DFT results

a Si vacancy near the interface of SiO2 on the polar faces of 4H-SiC, 3.8 Å into the 4H-SiC from interface 2, the C face, (000-1), of 4H-SiC against SiO2, at a site bonded to 4 C
functional: HSE
remark: one site in one model; the defect moves or rebonds away from this site; this method missed its lab check
transition level above valence band of amorphous SiO2 (+1/0): 4.39 eV
transition level below conduction band of amorphous SiO2 (+1/0): 3.08 eV
transition level above valence band of 4H-SiC (0/-1): 2.14 eV
transition level below conduction band of 4H-SiC (0/-1): 0.99 eV
transition level above valence band of amorphous SiO2 (0/-1): 4.55 eV
transition level below conduction band of amorphous SiO2 (0/-1): 2.92 eV